Computed values

Compound	System	Theory	Bader partial charge on the reacting Ni atom in the transition-state structure [e]	Bader partial charge on the reacting C atom in the transition-state structure [e]	Bader partial charge on the reacting S atom in the transition-state structure [e]
NiAl(110) (clean surface)	reaction BuSH → SH* + C4H9* (BuSH = butanethiol), supercell area of 0.92 nm²	r²SCAN+rVV10	-1.32	-0.06	-0.49